Crystal; Space group; Case; measured; Method; Result
Cl1 Ga1 H3 P1; Cm; -; -; r2SCAN+D4; "ρ_calc 2.27 g/cm3; energy relative to competing phases 73 meV atom⁻¹"
Cs3 Ga8 Sn1; I4̄m2; -; -; DFT-r2SCAN; "ρ_calc 5.34 g/cm3; energy relative to competing phases 43 meV atom⁻¹; cohesion energy 2.53 eV per atom; total DOS at the Fermi energy 0.39 per eV per atom"
GST-225 (Ge₂Sb₂Te₅); Cm; -; Ge2Sb2Te5 (trigonal, P-3m1): density 6.441 g/cm³ (X-ray density); r2SCAN+D4; ρ_calc 6.15 g/cm3
Cu1 F2 K1; I4̄2m; -; -; DFT-r2SCAN; "ρ_calc 3.63 g/cm3; energy relative to competing phases 168 meV atom⁻¹"
Ag3 Ir1 Nb2 S6; R3̄m; -; -; r2SCAN+rVV10; "ρ_calc 6.47 g/cm3; energy relative to competing phases 33 meV atom⁻¹; cohesion energy 4.83 eV per atom"
Cu1 Ga2 Mg1; Cmcm; -; -; DFT-r2SCAN; "ρ_calc 5.93 g/cm3; energy relative to competing phases -14 meV atom⁻¹; cohesion energy 3.01 eV per atom; total DOS at the Fermi energy 0.19 per eV per atom"
Al2CTe; I-42d; -; -; r2SCAN+rVV10; "ρ_calc 4.33 g/cm3; energy relative to competing phases 89 meV atom⁻¹; cohesion energy 4.69 eV per atom"
LaCu2Si2; I4/mmm; -; -; DFT-r2SCAN; "ρ_calc 6.27 g/cm3; total DOS at the Fermi energy 0.28 per eV per atom"
dihafnium sulfide (Hf₂S); P6₃/mmc; -; density 11 g/cm³ (x-ray); HSE06+D3; ρ_calc 11.56 g/cm3
Ag1 La1 Sn2; P4/mmm; -; -; DFT-r2SCAN; "ρ_calc 7.76 g/cm3; energy relative to competing phases 111 meV atom⁻¹; cohesion energy 3.80 eV per atom; total DOS at the Fermi energy 0.41 per eV per atom"
Hg1 O3 V1; P1̄; -; -; r2SCAN+rVV10; "ρ_calc 7.09 g/cm3; energy relative to competing phases -22 meV atom⁻¹; cohesion energy 4.76 eV per atom"
Cd3 Cl6 S8 Ti4; C2/m; -; -; r2SCAN+D4; "ρ_calc 3.60 g/cm3; energy relative to competing phases 42 meV atom⁻¹"
antiperovskite Sc₃AlC; -; -; -; DFT-r2SCAN; "ρ_calc 3.16 g/cm3; energy relative to competing phases -146 meV atom⁻¹; total DOS at the Fermi energy 0.09 per eV per atom"
H6 Ru1 Sr2; Fm3̄m; -; density 4.25 g/cm³ (fluorite-type metal lattice); r2SCAN+rVV10; "ρ_calc 4.35 g/cm3; energy relative to competing phases -252 meV atom⁻¹; cohesion energy 3.44 eV per atom"
Mo1 O7 Se2; P1; -; -; DFT-r2SCAN; "ρ_calc 4.10 g/cm3; energy relative to competing phases 45 meV atom⁻¹; cohesion energy 4.26 eV per atom"
Dy1 O2 Te1 Y1; P2₁/c; -; -; DFT-r2SCAN; "ρ_calc 7.07 g/cm3; energy relative to competing phases 9 meV atom⁻¹"
Ir1 K1 Te2; P3̄m1; -; -; DFT-r2SCAN; "ρ_calc 7.15 g/cm3; energy relative to competing phases 17 meV atom⁻¹; cohesion energy 3.78 eV per atom"
PdH; P63/mmc; -; -; DFT-r2SCAN; "ρ_calc 10.30 g/cm3; energy relative to competing phases 72 meV atom⁻¹; total DOS at the Fermi energy 0.25 per eV per atom"
Ra3Ho4O9; R-3c; no spin; -; DFT-r2SCAN; ρ_calc 8.95 g/cm3
LaBiO2Se; I4mm; -; -; r2SCAN+rVV10; "ρ_calc 7.92 g/cm3; cohesion energy 5.31 eV per atom"
Al1 Nb6 Te1; Pm3̄; -; -; DFT-r2SCAN; "ρ_calc 8.27 g/cm3; energy relative to competing phases -7 meV atom⁻¹; cohesion energy 5.82 eV per atom; total DOS at the Fermi energy 1.28 per eV per atom"
ordered Cs₀.₅Na₀.₅N₃; R3̄m; -; -; DFT-r2SCAN; "ρ_calc 2.50 g/cm3; energy relative to competing phases 64 meV atom⁻¹; cohesion energy 3.91 eV per atom"
Sn2Te3I4; P-3m1; -; -; rev-vdW-DF2; "ρ_calc 5.45 g/cm3; energy relative to competing phases 42 meV atom⁻¹"
Hg1 Na2 O2; I4/mmm; -; -; r2SCAN+rVV10; "ρ_calc 6.19 g/cm3; energy relative to competing phases -146 meV atom⁻¹; cohesion energy 2.97 eV per atom"